Simulation summary

[r2SCAN+rVV10 and r2SCAN] InAlSe3 (Cmc21) (remark: signs depend on the cell's orientation): piezoelectric stress coefficient (e15) = 0.09 C/m², piezoelectric stress coefficient (e24) = 0.04 C/m², piezoelectric stress coefficient (e31) = 0.04 C/m², piezoelectric stress coefficient (e32) = 0.01 C/m², piezoelectric stress coefficient (e33) = -0.28 C/m²
[DFT-r2SCAN] ZnAlPS (R3m) (remark: signs depend on the cell's orientation): piezoelectric stress coefficient (e15) = 0.01 C/m², piezoelectric stress coefficient (e22) = -0.01 C/m², piezoelectric stress coefficient (e31) = 0.07 C/m², piezoelectric stress coefficient (e33) = 0.22 C/m²
[r2SCAN+U and HSE06] CaFe4(PO4)4 (P1) (remark: signs depend on the cell's orientation): piezoelectric stress coefficient (e21) = -0.02 C/m², piezoelectric stress coefficient (e22) = -0.07 C/m², piezoelectric stress coefficient (e23) = -0.04 C/m², piezoelectric stress coefficient (e24) = -0.01 C/m², piezoelectric stress coefficient (e25) = 0.02 C/m², piezoelectric stress coefficient (e26) = -0.09 C/m²
[DFT-r2SCAN] MgZn2MoN4 (I-42m) (remark: signs depend on the cell's orientation): piezoelectric stress coefficient (e14) = -0.24 C/m², piezoelectric stress coefficient (e36) = -0.57 C/m²
[DFT-r2SCAN] Zn2Si2SbAs3 (C2) (remark: signs depend on the cell's orientation): piezoelectric stress coefficient (e14) = 0.13 C/m², piezoelectric stress coefficient (e16) = -0.10 C/m², piezoelectric stress coefficient (e21) = -0.04 C/m², piezoelectric stress coefficient (e22) = -0.01 C/m², piezoelectric stress coefficient (e23) = 0.06 C/m², piezoelectric stress coefficient (e25) = 0.05 C/m²
[r2SCAN+rVV10 and r2SCAN] Mg3Si2O5(OH)4 (P31m) (remark: signs depend on the cell's orientation): piezoelectric stress coefficient (e11) = 0.17 C/m², piezoelectric stress coefficient (e15) = 0.04 C/m², piezoelectric stress coefficient (e31) = 0.22 C/m², piezoelectric stress coefficient (e33) = 0.53 C/m²
[r2SCAN+rVV10 and r2SCAN] SrLa2Te4 (I-42d) (remark: signs depend on the cell's orientation): piezoelectric stress coefficient (e14) = -0.24 C/m², piezoelectric stress coefficient (e36) = -0.24 C/m²
[DFT-r2SCAN] Al(IO3)3 (P63) (remark: signs depend on the cell's orientation): piezoelectric stress coefficient (e14) = -0.04 C/m², piezoelectric stress coefficient (e15) = 0.96 C/m², piezoelectric stress coefficient (e31) = 0.90 C/m², piezoelectric stress coefficient (e33) = 1.26 C/m²
[DFT-r2SCAN] YBiCu2O2S2 (P4mm) (remark: signs depend on the cell's orientation): piezoelectric stress coefficient (e15) = -0.83 C/m², piezoelectric stress coefficient (e31) = 0.10 C/m², piezoelectric stress coefficient (e33) = -0.43 C/m²
[DFT-r2SCAN] β1-K2ThF6 (remark: signs depend on the cell's orientation): piezoelectric stress coefficient (e11) = 0.25 C/m²
[r2SCAN+U and HSE06] CaYMo2O8 (I-4) (remark: signs depend on the cell's orientation): piezoelectric stress coefficient (e14) = -0.28 C/m², piezoelectric stress coefficient (e15) = 0.03 C/m², piezoelectric stress coefficient (e31) = -0.27 C/m², piezoelectric stress coefficient (e36) = 0.47 C/m²
[DFT-r2SCAN] Cu2ZnGeTeS3 (Cm) (remark: signs depend on the cell's orientation): piezoelectric stress coefficient (e11) = 0.04 C/m², piezoelectric stress coefficient (e12) = -0.01 C/m², piezoelectric stress coefficient (e13) = -0.04 C/m², piezoelectric stress coefficient (e15) = 0.04 C/m², piezoelectric stress coefficient (e24) = 0.04 C/m², piezoelectric stress coefficient (e26) = 0.00 C/m²
[DFT-r2SCAN] KIO2F2 (Pca21) (remark: signs depend on the cell's orientation): piezoelectric stress coefficient (e15) = 0.13 C/m², piezoelectric stress coefficient (e24) = 0.14 C/m², piezoelectric stress coefficient (e31) = 0.01 C/m², piezoelectric stress coefficient (e32) = 0.18 C/m², piezoelectric stress coefficient (e33) = 0.56 C/m²
[r2SCAN+U and HSE06] HfV3O9 (Cc) (remark: signs depend on the cell's orientation): piezoelectric stress coefficient (e31) = -0.14 C/m², piezoelectric stress coefficient (e32) = -0.17 C/m², piezoelectric stress coefficient (e33) = 0.01 C/m², piezoelectric stress coefficient (e35) = 0.02 C/m²
[DFT-r2SCAN] BaS3O9 (P21) (remark: signs depend on the cell's orientation): piezoelectric stress coefficient (e34) = 0.10 C/m², piezoelectric stress coefficient (e36) = -0.05 C/m²
[r2SCAN+U and HSE06] CoFeAlO4 (P4122) (remark: signs depend on the cell's orientation): piezoelectric stress coefficient (e14) = 0.02 C/m²